Calculated properties

Formula & Symmetry & Case & experimental value & Method & Remark & Result \\
\hline
PbGe & F-43m & Sb substituting for Ge, 1 in 16 & - & DFT-PBE & - & ΔE$_{sub}$ -0.10 eV \\
L12 Ni3Fe & Pm-3m & - & a = 3.55 Å (cP4) & DFT-PBEsol & - & lattice parameter a 3.488 Å \\
PbZrSr$_2$O$_6$ & Fm$\bar{3}$m, no. 225 & - & - & DFT-PBE & - & V/N 15.2 Å³ per atom \\
NiSi & Pmmn, no. 59 & (010) surface plane, thickness t = 8.1 Å & NiSi (Pnma): work function = 4.7 eV & DFT-PBEsol & - & electron work function 4.91 eV \\
ordered ZnS$_{0.5}$Se$_{0.5}$ & P3m1, no. 156 & neutral S monovacancy (VS) (site 1 of 3), 48 atoms per supercell & - & DFT-PBEsol & - & average outward relaxation of the first-neighbor shell around the defect -0.231 Å; largest host-atom relaxation distance 0.732 Å \\
Pb$_2$Ag$_3$Y$_3$Si & P$\bar{6}$2m, no. 189 & - & - & PET-MAD-S 1.6 (machine-learned potential) & - & modulus of rigidity (Hill average) 41.67 GPa; VRH-averaged elastic modulus E 105.9 GPa; second-order elastic constant C$_{11}$ 124.7 GPa; second-order elastic constant C$_{12}$ 52.47 GPa; second-order elastic constant C$_{13}$ 52.65 GPa; second-order elastic constant C$_{33}$ 127.6 GPa \\
TiZr$_2$Se$_6$ & C2/m, no. 12 & Zr-site La (LaZr), on 1 of 6 sublattice sites & - & r2SCAN+D3(BJ) & - & lattice parameter a 13.72 Å; length of lattice vector b 3.785 Å; cell length c 8.896 Å; mean dopant–neighbour distance over the 6 closest atoms 2.910 Å; change in average atomic volume 2.514 % \\
Sr$_2$CN$_2$Cl$_2$ & C2/m, no. 12 & (010) surface plane, thickness t = 10.6 Å & - & revPBE+D3(BJ) & doubtful: it includes the strain energy of another functional's geometry & surface energy per unit area 0.61 J/m2 \\